Simulation summary

DFT-r2SCAN gives Li2PaPuO6 [R-3] an electron density-of-states effective mass of 38 m_0, a conduction-band effective DOS at 300 K of 5.9e+21 per cm³, an energy separation to the next conduction band of the same spin of 0.46 eV, an energy of the opposite-spin conduction band minimum above the CBM of 0.36 eV, a hole effective mass of 5.3 m_0 and a hole density-of-states effective mass of 5.2 m_0.
DFT-HSE06 predicts that CoSb2S2O4F12 [P-1] has a computed minimum direct band gap of 4.38 eV and a computed band gap with SOC of 4.37 eV.